First-principles data

At the MACE-MPA-0 (machine-learned potential) level, Al1 Cu1 O2 [P3m1] shows a ΔH$_{f}$ of -1.8 eV per atom. According to DFT-LDA, HfMoN2 [P-3m1] has a ΔH$_{f}$ of -1.3 eV per atom. According to LAK, HfTa4C5 [Immm] (remark: doubtful: it includes the strain energy of another functional's geometry) has a ΔH$_{f}$ of -0.8 eV per atom. At the r2SCAN meta-GGA level, Pd1 Pt3 Te4 [Cm] (remark: doubtful: it includes the strain energy of another functional's geometry) shows a ΔH$_{f}$ of -0.4 eV per atom. According to DFT-LDA, ordered AlP$_{0.2}$As$_{0.8}$ [I-4] has a ΔH$_{f}$ of -0.5 eV per atom. According to DFT-LDA, ordered Ti$_{0.6}$Zr$_{0.4}$N [R-3m] has a ΔH$_{f}$ of -2.1 eV per atom. At the SevenNet-l3i5 (machine-learned potential) level, LaInGa2S6 [P4/mmm] (remark: doubtful: it relaxed to a cell whose proportions differ from the given one's by over 8%) shows a ΔH$_{f}$ of -0.7 eV per atom. At the PET-MAD-S 1.6 (machine-learned potential) level, Ga1 P2 Sc1 [R-3m] shows a ΔH$_{f}$ of -0.7 eV per atom. At the GGA-PBEsol level, KLaHf2O6 [I-42m] shows a ΔH$_{f}$ of -3.4 eV per atom. According to r2SCAN meta-GGA, Ag5 Cu1 In2 [Pmm2] (remark: doubtful: it includes the strain energy of another functional's geometry) has a ΔH$_{f}$ of 0.0 eV per atom. At the revTPSS level, Al1 Li1 Lu4 Se8 [F-43m] (remark: doubtful: it includes the strain energy of another functional's geometry) shows a ΔH$_{f}$ of -1.6 eV per atom. At the r2SCAN+rVV10 level, HfMoS5 [I4mm] (remark: doubtful: it includes the strain energy of another functional's geometry) shows a ΔH$_{f}$ of -0.6 eV per atom. At the GGA-PBEsol level, MgAlLuO4 [I4mm] shows a ΔH$_{f}$ of -2.6 eV per atom. According to MACE-MPA-0 (machine-learned potential), AuAgHg2 [Pmm2] has a ΔH$_{f}$ of 0.1 eV per atom. At the GGA-PBEsol level, Ga1 Ge2 Sc1 Te5 [P3m1] (remark: doubtful: it includes the strain energy of another functional's geometry) shows a ΔH$_{f}$ of -0.4 eV per atom. According to TPSS, Mg1 O4 Sn1 Zn2 [P-42m] (remark: doubtful: it includes the strain energy of another functional's geometry) has a ΔH$_{f}$ of -1.6 eV per atom. According to DFT-LDA, Cs2Pb2Cl3Br3 [Pmm2] (remark: doubtful: it includes the strain energy of another functional's geometry) has a ΔH$_{f}$ of -1.6 eV per atom. According to DFT-LDA, Ge6SSe3Te2 [C2/m] has a ΔH$_{f}$ of -0.2 eV per atom. At the GGA-PBE level, Cd1 Cu1 O2 [P-4m2] shows a ΔH$_{f}$ of -0.9 eV per atom. According to SevenNet-0 (machine-learned potential), F2 In1 N2 Ta1 [P-4m2] has a ΔH$_{f}$ of -1.3 eV per atom. According to GGA-PBEsol, Cl8 Hg1 Rb4 Zn1 [Pm] has a ΔH$_{f}$ of -1.6 eV per atom. According to PBE+D3(BJ), Cl6 Cs1 Pb2 Rb1 [P4/mmm] (remark: doubtful: it includes the strain energy of another functional's geometry) has a ΔH$_{f}$ of -1.6 eV per atom. According to r2SCAN+D3(BJ)-ATM, Mg2SSe [P-4m2] has a ΔH$_{f}$ of -1.6 eV per atom. According to DFT-LDA, Li1 W1 [Pmma] has a ΔH$_{f}$ of 0.6 eV per atom.